{"compound": "PtNiCu2Al6", "space_group": "#156", "system": "+0.5% (0001) biaxial strain", "method": "DFT-r2SCAN", "N(E) within ~0.2 eV of E_F [states/eV per atom]": 0.182, "energy relative to the unstrained structure [meV atom⁻¹]": 0.664, "half-trace of the in-plane stress tensor (compression negative) [GPa]": 1.474}